Simulation summary

formula	symmetry	method	enthalpy of formation [eV atom⁻¹]
AlGa<sub>2</sub>N<sub>3</sub>	P3m1	LDA	-1.08